crystal  symmetry  system  theory  remark  result
TaNbSn4Se12  -  isolated sheet  GGA-PBE  doubtful: it includes the strain energy of another functional's geometry  mixing energy relative to isostructural NbSn2Se6 and TaSn2Se6 sheets -0.705 meV atom⁻¹
Cd2HgSeTe2  P3m1  (11-20) surface, 4.5 Å film  r²SCAN  doubtful: it includes the strain energy of another functional's geometry  surface energy γ 0.19 J/m2
BiCuSeO  P4/nmm  (100) surface, 4.0 Å thick film  PBE+D3  -  E_vac − E_VBM 3.99 eV
NiCoO2  R-3m  (11-20) surface, 4.2 Å film  GGA-PBEsol  -  mean density of states in a window of roughly ±0.2 eV centred on EF 1.034 states/eV per atom